CH3N(a) → CH3(a) + N(a) on the Si-terminated (10-12) face of NbSi2
functional: r2SCAN+rVV10//rev-vdW-DF2
remark: the same calculation in rev-vdW-DF2 missed its lab check; the surface itself rearranges
activation barrier from the adsorbed reactant: 2.03 eV

hydroxylated hexagonal La2O3(0001), with 10.0 OH per nm², O atom (in CH3O3S; bonded to S, and to La of the surface; accepting an H bond from O) of the adsorbed product of the step OH* + MeSO3H → O3SMe* + H2O, coverage 0.83 per nm²
functional: r2SCAN ΔSCF on r2SCAN+rVV10 geometries
remark: not checked against measurements; one of several forms of this termination; the surface is metastable, as it has a lower form; the product may have lower forms
initial-state part of the O 1s shift (relative to O bonded to S in gaseous MeSO3H): -0.74 eV

single gas-phase pair of neutral K and Fe atoms, lowest-energy spin-unrestricted solution found
functional: scalar-relativistic Hartree-Fock
remark: unlike r2SCAN's
net number of unpaired spins (2.4 Å apart): 5

bare NiAl(110) surface, reaction HfCl4 → HfCl3* + Cl* at a full inhibitor layer of aniline (bound by aniline → C6H6N* + ½ H2; 4.3 per nm²), supercell area of 0.92 nm²
functional: r2SCAN+rVV10
remark: the inhibitors move aside, over an unknown barrier
reacting Hf-Cl distance at the transition state: 3.49 Å
reacting Cl-Ni distance at the transition state: 2.47 Å

substitutional O on one Al site 1.1 Å below the Al-terminated Al3Ti(110) surface, oxygen relaxes away from the ideal site
functional: rev-vdW-DF2
remark: metastable, as a structure with a displaced host atom lies lower
height of O above the clean surface's top atoms: 0.04 Å
displacement of O from the lattice site: 1.71 Å
distance from O to the nearest Al: 1.87 Å
distance from O to the nearest Ti: 1.95 Å
Bader charge of O: -1.55 e
largest displacement of a host atom: 0.34 Å

beta-MoSi2, H on the Si site (HSi)
functional: r2SCAN
remark: this charge state isn't settled; may be far off, from a poor partition
Bader charge of the H atom (defect charge -3): -0.31 e

monoclinic HfO2 in No. 14, Co interstitial (Co_i)
functional: DD-RSH-CAM
remark: a lower state may be missing; less sure for a partly filled d or f shell; this method missed its lab check
transition level above valence band (+3/+2): 1.32 eV
transition level below conduction band (+3/+2): 5.47 eV
transition level above valence band (+2/+1): 4.32 eV
transition level below conduction band (+2/+1): 2.46 eV

cubic zinc-blende ZnO with 4.17% of the cations substituted by Na and 4.17% by Sc, fully relaxed, single Zn44Na2Sc2O48 SQS
functional: r2SCAN+rVV10
effective coordination number of O: 3.9
mean bond length of O: 1.971 Å

Si(CH3)(OC(CF3)(CHC(CF3)(O))) adsorbed on the Cu(111) surface
functional: r2SCAN+rVV10//rev-vdW-DF2
remark: the same calculation in rev-vdW-DF2 missed its lab check
formation energy (against CH4(g), SiH4(g), H2O(g), HF(g) and H2(g)): 9.02 eV

CO adsorbed on bare monoclinic ZrO2(-111), coverage 0.75 per nm², intact
functional: rev-vdW-DF2//r2SCAN+rVV10
adsorption energy (negative if bound): -0.50 eV

amorphous InGaZnO4 (cooled at 3 K/ps), O atom (bonded to 2 In, 1 Ga and 1 Zn at 1.87 to 2.36 Å), defect-free, quenched sample 3
functional: r2SCAN with semicore states
remark: such values missed their lab check; a learned potential made the glass
quadrupole coupling C_Q of ¹⁷O: 4.72 MHz

surface step Ir(CH3C(O)CC(CH3)O)(C2H4)2* → Ir(C2H4)2* + CH3C(O)CC(CH3)O* on the Ir(211) surface
functional: rev-vdW-DF2
remark: this method puts whole depositions too far uphill
reaction energy (each species adsorbed separately): -0.95 eV

amorphous mixed oxide of indium, gallium and zinc in the atomic proportions 1:1:2, Ga atom (bonded to 4 O; 2.37 Å from the defect) at interstitial H (charge -1; as a hydroxyl; nearest metals Ga at 2.4 Å, In at 2.7 Å, In at 2.8 Å, Zn at 3.0 Å and In at 3.0 Å)
functional: HSE06 on r2SCAN geometries
remark: such values missed their lab check; a learned potential made the glass; it may ionize in a larger cell; metals trap two of the electrons, and in HSE06 such forms are almost never as stable as charge +1; includes a lasting rearrangement of the glass
quadrupole coupling C_Q of ⁷¹Ga: -17.6 MHz

single gas-phase pair of neutral P and Tl atoms, lowest electronic state found, relative to the separated-atom limit
functional: scalar-relativistic CCSD(T)
remark: not checked against measurements; lacks spin-orbit coupling, which matters here
interaction energy (1.6 Å apart): 9.754 eV
interaction energy (1.8 Å apart): 3.174 eV
interaction energy (2 Å apart): 0.498 eV
interaction energy (2.2 Å apart): -0.778 eV
interaction energy (2.4 Å apart): -1.260 eV

one gold atom on a free-standing, defect-free hexagonal BN monolayer
functional: r2SCAN+rVV10
remark: this method missed its lab check
binding energy (at its deepest site, against the free atom, positive if bound): 0.54 eV
energy relative to the free atom (at the transition state for passing through): 7.59 eV
energy relative to bulk Au (at its deepest site): 3.27 eV
energy relative to bulk Au (at the transition state for passing through): 11.41 eV

HfZrO4 in Pc, Al on Zr's site next to a vacancy of O, polar orthorhombic phase, Hf and Zr in alternate (001) planes, charge -1, on the O site with 2 Hf at 2.12 to 2.24 Å and 2 Zr at 2.15 to 2.26 Å, atom: Zr with 6 O at 2.06 to 2.27 Å, 2.1 Å from the defect
functional: PBEsol ΔSCF on r2SCAN geometries
remark: such values missed their lab check, which had only other elements
core-level Zr 3d binding-energy shift (relative to the perfect crystal): -1.36 eV

hydrolysis of the Ga–O bond in the Ga2O3 cluster model Ga(OH)2(H2O)-OGa(OH)2(H2O) by H2O in aqueous solution, +3 explicit H2O, pure H2O, hydrolysis
functional: ωB97M-V/C-PCM//B3LYP-D4
remark: this method missed its lab check; the metal has fewer neighbors than in many solids, so may react far more easily than its film; the metal may hold too few waters; ωB97M-V's barriers on metals are below measured ones; forms with a further bridge, which can be much lower, were left out
Gibbs energy barrier at 25 °C (largest rise from the reactants or any minimum reached first): 26.2 kJ/mol
log10 of the Eyring rate per bond in s⁻¹ (25 °C, in pure water): 8.2

C in No. 227, substitutional Cd (CdC), most stable configuration of each charge state
functional: DD-r2SCAN
transition level above valence band (+1/0): 1.80 eV
pressure coefficient of the transition level's height above the valence band (+1/0): 2 meV/GPa
pressure coefficient of the transition level's depth below the conduction band (+1/0): 4 meV/GPa

CH3CH2I adsorbed on Pt(111)
functional: rev-vdW-DF2
remark: this method missed its lab check
adsorption energy (negative if bound): -1.21 eV
formation energy (against CH4(g), HI(g) and H2(g)): 0.02 eV

a-Al2O3 on bixbyite-type In2O3(001), O atom (bonded to 1 Al at 1.73 Å and 2 In at 2.16 to 2.23 Å; 0.2 Å into the amorphous Al2O3 from the interface) in a stack
functional: PBEsol ΔSCF on HSE06 geometries
remark: atoms' shifts narrowly missed their lab check; one small model of the interface; includes this model's interface dipole
core-level O 1s binding-energy shift (relative to the mean line inside the bixbyite In2O3): -0.21 eV
initial-state part of the O 1s shift (relative to the mean line inside the bixbyite In2O3): -0.79 eV
final-state (screening) part of the O 1s shift (relative to the mean line inside the bixbyite In2O3): 0.58 eV

gaseous Sr(C5Me5)2, name: bis(pentamethylcyclopentadienyl)strontium
functional: ωB97M-V without VV10//ωB97X-D3(BJ)
remark: not checked against measurements
mean static electronic polarizability: 38.4 Å³

Si4O5N2 glass, one NH3 molecule, at one cell's bottleneck, in a ring of 7 Si, 2 N and 5 O atoms, centred 1.79 Å from the nearest atom of the undisturbed glass, closest contact N to Si 1.80 Å
functional: r2SCAN+rVV10
remark: not checked against measurements; a learned potential made the glass; bonds of the glass change
barrier to permeation (highest point of the easiest path through the glass, relative to the free gas): 1.00 eV
barrier to diffusion (highest point of the easiest path through the glass, relative to the lowest site): 2.09 eV
zero-point correction to the barrier to permeation: 0.20 eV

gas-phase silylation Mo(CH2CHCH2)Cp(CO)2 + SiH4 → Mo(SiH3)Cp(CO)2 + CH3CHCH2
functional: ωB97M-V//ωB97X-D3(BJ)
remark: not checked against measurements; part of the path wasn't followed, so the barrier may be higher
activation enthalpy at 298 K (from separated reactants, singlet path): 117.1 kJ/mol

interstitial H near the SiO2/Si0.5Ge0.5(001) interface, with Si0.5Ge0.5 strained to match Si, 0.4 Å into the amorphous SiO2 from interface 1, bonded to 1 Si at charge +1, bonded to 1 Si at charge -1, Fermi level at the VBM of Si0.5Ge0.5, against H2 molecules
functional: HISS
remark: one site in one model; includes a wider rearrangement of the stack; not checked against measurements
formation energy (charge -1): 1.31 eV

the gas-phase dissociative electron attachment e⁻ + SiH2(NMe3) → SiH(NMe3)⁻ (as loosely held pieces) + H
functional: r2SCAN-D4//ωB97X-D3(BJ)
remark: not checked against measurements; a ground state's spin is unsure
thermochemical threshold energy at 0 K: 2.96 eV

GaN (gallium nitride), interstitial N (N_i), charge 0, spin 1/2, about Cs symmetry, nucleus: N with 4 Ga at 1.92 to 1.97 Å, 3.77 Å from the atom with the most spin, mean of 2 alike
functional: HSE06
isotropic ¹⁴N hyperfine coupling a: 5.11 MHz
axial ¹⁴N hyperfine coupling b (A∥ = a + 2b): 1.30 MHz
quadrupole coupling eQVzz/h of ¹⁴N: -0.71 MHz
field-gradient asymmetry η: 0.30
net spin on the atom (in its Voronoi cell): 0.023 electrons
net s spin on the atom (in its PAW sphere): 0.002 electrons

gas-phase dissociative electron attachment e⁻ + Mg(NEtMe)(OH) → Mg(OH) + NEtMe⁻
functional: CCSD(T)//ωB97X-D3(BJ)
remark: not checked against measurements
thermochemical threshold energy at 0 K: 2.39 eV

bare Ru(0001) slab, reaction [C4H10O3P]H* + MoCl5 → [C4H10O3P]MoCl4* + HCl at a full inhibitor layer of butylphosphonic acid (bound by BuPO3H2 → PC4H10O3* + ½ H2; 5.7 per nm²), A = 1.57 nm², P = 10 Pa
functional: transition-state theory on rev-vdW-DF2//r2SCAN+rVV10
remark: not checked against measurements; each molecule is taken to wait as the bound ion; from a constrained structure, not a true saddle; the adsorbed precursor is ionized, so this holds only at about one per cell; the final products' energy is unknown; the reference layer relaxed to a lower form; with estimated vibrations
log10 of the net rate per site in s⁻¹, ignoring competing reactions (250 °C): -30.5
log10 of the net rate per site in s⁻¹, ignoring competing reactions (400 °C): -23.1
log10 of the net rate per site in s⁻¹, ignoring competing reactions (550 °C): -19.2

reaction Sc(cyclo[CCHCHCHCH])Cp2* → ScCp2* + cyclo[CCHCHCHCH]* on Al/Sc-terminated Al3Sc(111)
functional: optB88-vdW//rev-vdW-DF2
remark: this method puts whole depositions too far uphill; the surface itself rearranges
reaction energy (each species adsorbed separately): 0.25 eV

wurtzite Al0.67Sc0.33N with Zn on 18.8% of the cation sites and compensating vacancies on 6.25% of the N sites, cell and ions relaxed to zero stress, one Al23Sc16Zn9N45 SQS cell, single ferroelectric domain
functional: HSE06
remark: not checked against measurements
piezoelectric constant e33: 2.33 C/m²
piezoelectric constant e31: -0.50 C/m²
piezoelectric constant e15: -0.16 C/m²
piezoelectric constant e31,f of a clamped film: -2.14 C/m²

chlorine-on-oxygen substitutional defect in amorphous indium-gallium-zinc oxide (In:Ga:Zn molar ratio of 1:3:6), E_F at the CBM, chemical potentials referenced to ½Cl2 and ½O2
functional: DD-PBE0
remark: a learned potential made the glass; not checked against measurements; some of its traps are shallow in r2SCAN, and may ionise in a larger cell
standard deviation over sites of the formation energy (charge -1): 1.02 eV

amorphous phase of WC, quenched from the melt
functional: LDA on PBEsol geometries
remark: some light atoms bonded to each other; a learned potential made the glass
density of states at the Fermi level: 0.38 states/(eV atom)
energy above the P-6m2 crystal: 0.656 eV/atom